DFT results

## KCrS2 (R-3m)
DFT-r2SCAN results
calculated band gap: 1.76 eV

## Ga3In2As4Sb (#8), (010) face, film 8.4 angstroms in thickness
DFT-PBE results
electron affinity: 3.73 eV

## massicot (PbO), isolated sheet, 2-layer-thick film
DFT (LDA) results
ionization potential: 5.05 eV

## rock-salt TiN (Fm-3m), (001) surface, 8.4 Å film
PET-OMat-S (machine-learned potential) results
surface energy: 1.10 J/m2

## ScSbSeTe2 (#160), isolated sheet, 2-layer-thick film
rVV10 results
cleavage energy: 0.46 J/m2

## Al6C3SeS2 (#157)
HSEsol results
calculated band gap: 2.47 eV

## MgSiO3 (#12)
AM05 results
remark: doubtful: it includes the strain energy of another functional's geometry
formation energy: -2.74 eV/atom
measured: MgSiO3 (enstatite, Pbca): formation enthalpy = -1548.9 kJ/mol (298 K)

## GaIn3Se2TeS (#157)
PBE+D3 results
calculated band gap: 0.39 eV

## Cd2SnO4 (Pbam), (010) surface, 10.0 Å film
DFT-PBEsol results
surface energy: 0.93 J/m2

## NbYO4 (#13), neutral O-site vacancy (3-fold site), 24-atom supercell
DFT-PBEsol results
calculated widest gap near the Fermi level: 2.734 eV
calculated gap between filled and empty levels: 0.569 eV
measured: undoped NbYO4 (C2/c): band gap = 4.1 eV

## Ge3Si3N8 (#9), neutral N-site vacancy (site 8 of 8), 28-atom supercell
DFT-PBE results
remark: doubtful
calculated widest gap near the Fermi level: 0.800 eV

## GaCo3HfTa (#187)
DFT-PBE results
density: 12.17 g/cm³
mean distance to the nearest neighbour: 2.533 Å
lattice constant a: 4.972 Å
lattice constant c: 7.724 Å
mean distance from Hf to its 16 nearest neighbours: 2.898 Å